Q: What does r2SCAN+rVV10 give for C₂H₁₀N₂O₆P₂Zn₂ (P2₁/c)?
A: The Zn quadrupolar coupling magnitude is 7.62 MHz, the highest ν_NQR(Zn) is 2.26 MHz, the electric field gradient V_zz at C is 2.85 ×10²¹ V/m², the electric field gradient asymmetry η at the carbon nucleus is 0.37, the electric field gradient V_zz at P is -1.31 ×10²¹ V/m² and the electric field gradient asymmetry η at the phosphorus nucleus is 0.50.

Q: What does r2SCAN+rVV10 give for BiSb2As (R3m)?
A: The unscreened intraband plasma energy is 2.28 eV, the lowest principal unscreened plasma frequency is 1.93 eV, the lowest plasmon excitation energy is 15.39 eV, the opaque-surface solar absorptance α_sol is 44 %, the T_vis of a 10 nm film is 11 % and the width of the energy range where the principal components of Re ε differ in sign is 0.00 eV.

Q: What does r2SCAN give for LiAcTh₂N₄ (Cmcm)?
A: The DOS effective mass m_d* of the conduction band is 0.68 m_e, the effective density of states in the conduction band at 300 K is 1.4e+19 cm^-3, the energy separation to the next conduction band is 0.38 eV, the hole effective mass m_h* is 0.86 m_e, the m*_DOS,h is 1.7 m_e and the 300 K effective density of valence-band states N_V is 5.6e+19 cm^-3.

Task: estimate the r2SCAN+U result for Rb2BaPu3O12 (P-1).
Answer: electric field gradient V_zz at Rb 1.65 ×10²¹ V/m², electric field gradient asymmetry η at the rubidium nucleus 0.28, Rb quadrupolar coupling magnitude 5.31 MHz, highest ν_NQR(Rb) 2.69 MHz, electric field gradient V_zz at Ba -4.07 ×10²¹ V/m² and electric field gradient asymmetry η at the barium nucleus 0.90

Q: What does r2SCAN give for Fe₄Ir₅Ga (P4/mmm)?
A: The heat of formation is -0.25 eV per atom.

Task: estimate the r2SCAN+U result for Sr2Pb2GdCu3O8 (P4/mmm).
Answer: Pb 6s electron count per atom (filled states) 1.8, occupied Pb 6s band center relative to the valence band maximum -6.65 eV, Pb 6p electron count per atom (filled states) 1.2, occupied Pb 6p band center relative to the valence band maximum -3.24 eV, Gd 5d electron count per atom (filled states) 1.2 and occupied Gd 5d band center relative to the valence band maximum -3.71 eV

Task: estimate the r2SCAN result for TlAg₂CaF₈ (P2/m).
Answer: total DOS at the Fermi energy calculated with SOC 0.31 per eV per atom

Q: What does r2SCAN give for ThNi (Pnma)?
A: The elastic constant C11 is 101 GPa, the elastic constant C12 is 71.9 GPa, the elastic constant C13 is 67.1 GPa, the elastic constant C22 is 117 GPa, the elastic constant C23 is 78.6 GPa and the elastic constant C33 is 100 GPa.

Q: What does r2SCAN give for Hf₂(CN₂)N₂ (P-3m1)?
A: The Hf 5d electron count per atom (filled states) is 2.0, the occupied Hf 5d band center relative to the valence band maximum is -3.37 eV, the C 2p electron count per atom (filled states) is 1.9, the occupied C 2p band center relative to the valence band maximum is -5.61 eV, the N 2p electron count per atom (filled states) is 4.1 and the occupied N 2p band center relative to the valence band maximum is -3.22 eV.

Task: estimate the r2SCAN result for MoMn8Ru3 (P3m1).
Answer: Mo-4d N(E_F) per eV per Mo atom 1.20, Mn-3d N(E_F) per eV per Mn atom 0.64 and Ru-4d N(E_F) per eV per Ru atom 0.85

Q: What does r2SCAN+U give for Sr₄Ti₄O₁₁ (Amm2)?
A: The Fermi-level density of states is 0.17 per eV per atom.

Q: What does r2SCAN+rVV10 give for PtTeS (C2/m)?
A: The heat of formation is -0.40 eV per atom.

Q: What does r2SCAN+U+rVV10 give for TlCeVCl₆ (P-31c)?
A: The V–Cl nearest-neighbor distance is 2.50 Å, the Ce–Cl nearest-neighbor distance is 2.76 Å and the Tl–Cl nearest-neighbor distance is 3.14 Å.

Task: estimate the HSE06 result for Y₂BiP (R-3m).
Answer: calculated VBM–CBM gap 0.00 eV

Task: estimate the r2SCAN result for CaTi2F10 (C2).
Answer: Ti–F nearest-neighbor distance 1.77 Å and Ca–F nearest-neighbor distance 2.23 Å

Task: estimate the r2SCAN result for Ba2MgSi2O7 (C2/c).
Answer: DOS effective mass m_d* of the conduction band 0.47 m_e, effective density of states in the conduction band at 300 K 8e+18 cm^-3, energy separation to the next conduction band 0.73 eV, hole effective mass m_h* 5.1 m_e, m*_DOS,h 6.4 m_e and 300 K effective density of valence-band states N_V 4.1e+20 cm^-3

Task: estimate the r2SCAN shifted to the HSE06 gap result for LiLaBe₂H₈ (P-3).
Answer: E_onset (direct absorption, α = 1/μm) 4.36 eV, calculated E_onset − E_g 0.08 eV, E_onset (direct absorption, α = 10/μm) 4.57 eV, α_dir(589 nm) 0.00 per μm and ideal solar cell efficiency for a 0.5 μm thick absorber with direct absorption only 0.0 %

Q: What does r2SCAN+rVV10 give for KBiP2S7 (P21/c)?
A: The Bader volume averaged over K sites is 21.7 Å³, the Bader volume averaged over Bi sites is 21.0 Å³, the Bader volume averaged over P sites is 10.2 Å³ and the Bader volume averaged over S sites is 29.0 Å³.

Q: What does r2SCAN+rVV10 shifted to the HSE06 gap give for Rb₈OBr₃Cl₃ (R-3m)?
A: The refractive index in the long-wavelength limit is 1.55, the high-frequency dielectric constant is 2.40, the refractive index n (λ = 589 nm) is 1.58, the birefringence Δn at long wavelengths is 0.003, the birefringence at 589 nm is 0.003 and the Abbe number V_d is 21.

Task: estimate the r2SCAN result for Ag₂Zn₃Ga₂ (C2/m).
Answer: imaginary part of the interband dielectric function at 0.5 eV 106, imaginary part of the interband dielectric function at 0.75 eV 74, imaginary part of the interband dielectric function at 1 eV 51, imaginary part of the interband dielectric function at 1.25 eV 34, imaginary part of the interband dielectric function at 1.5 eV 27 and imaginary part of the interband dielectric function at 2 eV 21

Task: estimate the r2SCAN result for Sr₃OS₂ (P-3m1).
Answer: DOS effective mass m_d* of the conduction band 1.1 m_e, effective density of states in the conduction band at 300 K 2.9e+19 cm^-3, energy separation to the next conduction band 1.68 eV, hole effective mass m_h* 1.0 m_e, m*_DOS,h 1.7 m_e and 300 K effective density of valence-band states N_V 5.7e+19 cm^-3

Q: What does r2SCAN give for Rb₃LuSi₂O₇ (P6₃/mmc)?
A: The ΔE_hull is 0.0 meV/atom, the crystal binding energy relative to isolated atoms is 5.65 eV per atom and the density is 4.87 g/cm3.

Q: What does r2SCAN+U give for Th2S3-type titanium(III) oxide (Pnma)?
A: The hole eff. mass (b direction) is 2.7 m_e, the a-axis hole mass m_h,a is 3.0 m_e and the m_h* along c is 8.8 m_e.

Q: What does r2SCAN give for Ga2SeS2 (Cc)?
A: The average QTAIM charge of Ga is 1.23 e, the average QTAIM charge of Se is -0.71 e and the average QTAIM charge of S is -0.88 e.